Simulation summary

crystal & system & theory & height of the nitrogen atom over the uppermost atoms of the pristine surface [angstrom] & N–Rh nearest-neighbour distance [angstrom] & distance from N to its nearest N neighbor in the adlayer [angstrom] & Bader effective charge of N [e] \\
\hline
subsurface N interstitial in Rh(100) & weakest-bound of 6 N_ads per cell (10.4 nm⁻²) taken to its lowest-energy site with depth between 2.15 and 4.3 Å, the rest remaining N_ads & rev-vdW-DF2 & -1.90 & 1.93 & 2.85 & -0.76 \\